Computed values

gas-phase ligand exchange Zr(N(CH3)2)4 + Zn(C2H5)2 → Zr(N(CH3)2)3(C2H5) + Zn(N(CH3)2)(C2H5) | ωB97X-D3(BJ) | r(Zr–C) for the bond formed in the first product 2.26 angstrom | Mayer bond order of the new Zr-C bond in the first product 0.97 | partial atomic charge (Hirshfeld) on Zr in product 1 0.64 e | d(Zn–N) of the new bond in the second product 1.82 angstrom | Zn–N Mayer bond order in the second product (new bond) 0.98 | Hirshfeld partial charge q(Zn) in the second product 0.50 e